Calculated properties

When an O atom (bonded to 1 Ga and 2 Zn; 3.36 Å from the defect) at an O vacancy holding two H (charge +2; as one H on metal and a hydroxyl; the missing O was bonded to 2 Ga and 1 Zn; nearest metals Ga at 1.7 Å, Ga at 1.9 Å, In at 4.0 Å, Ga at 4.0 Å and Zn at 4.2 Å) in low-density a-InGaZnO4 model with ρ = 5.24 g·cm⁻³ is calculated with DFT (r2SCAN) (remark: such values missed their lab check; a learned potential made the glass), the nuclear quadrupole coupling constant C_Q of ¹⁷O is 4.18 MHz and the η_Q is 0.67.